DFT results

tetragonal Ca1 Pt2 Si2 (I4/mmm) / r2SCAN / plasmonic figure of merit −ε′/ε″ at 800 nm: 1.02 / reflectance at 800 nm: 74 % / visible light transmission (VLT) at 10 nm film thickness: 45 % / ΔR between polarizations at 800 nm: 5 points / ω$_p$,mid/ω$_p$,max (principal values): 1
tetragonal Al1 Hg1 In3 Mg5 (P4mm) / r2SCAN / plasmonic figure of merit −ε′/ε″ at 800 nm: 1.17 / reflectance at 800 nm: 77 % / visible light transmission (VLT) at 10 nm film thickness: 14 %
monoclinic As4 Ba3 Cd2 (C2/m) / r2SCAN+rVV10 / plasmonic figure of merit −ε′/ε″ at 800 nm: 0.00